Formula & Space group & System & Functional & Isotropic hyperfine parameter A_iso of ¹⁴N [MHz] & ¹⁴N anisotropic hyperfine constant b (A∥ = a + 2b) [MHz] & e²Qq/h (¹⁴N) [MHz] & Voronoi spin population of the atom [electrons] \\
\hline
wurtzite AlN & P6_3mc & Na_Al, charge -1, spin 1/2, about Cs symmetry, nucleus: N with 3 Al at 1.88 to 1.91 Å and 1 Na at 2.22 Å, with the most spin & DD-PBE0 on HSE06 geometries & 20.3 & 36.0 & 5.30 & 0.762 \\